We ran r2SCAN+rVV10 on the reaction [C4H7O2]* + HfCl4 → Cl* + [C4H7O2]HfCl3 at a full inhibitor layer of butanoic acid (bound by nPrCOOH + NH2* → C4H7O2* + NH3; 4.3 per nm²), less one molecule per cell, on amorphous Si3N4 surface with 4.3 NH2 nm⁻² and 4.3 NH nm⁻² (1.16 nm² supercell) (remark: not checked against measurements; an unconfirmed saddle; its edge-sharing tetrahedra may be unusually reactive; one patch of a glass that a learned potential made; the slab has a lower form) and found that its apparent barrier (transition state vs. separated reactants) is 0.50 eV and its E_a from the adsorbed state is 1.99 eV.